Task: estimate the r2SCAN (VASP) result for Li_i at a (4,1)-type SF on the (0001) plane in hexagonal silicon carbide (space group P6<sub>3</sub>mc) (4H polytype, Zhdanov notation read toward the Si face, charge state +1, relative to its most stable bulk site on the lower-energy side of the polar fault) (remark: not checked against measurements; uncertain by about 0.005 eV from the potential step across the fault).
Answer: site energy at 0.9 Å from the fault center toward the cation face, next to 4 Si and 6 C 1.516 eV, relative defect energy ΔE at a site neighbouring 4 C, 0.9 Å from the fault mid-plane on the anion-face side 0.069 eV, relative defect energy ΔE at a site neighbouring 4 C, 1.6 Å from the fault mid-plane on the cation-face side 0.123 eV, relative energy of the site coordinated by 4 Si and 6 C atoms, 1.6 Å from the fault centre towards the anion-terminated face 1.469 eV, relative defect energy ΔE at a site neighbouring 4 C, 3.5 Å from the fault mid-plane on the anion-face side 0.011 eV and relative defect energy ΔE at a site neighbouring 3 C, 3.9 Å from the fault mid-plane on the cation-face side 0.306 eV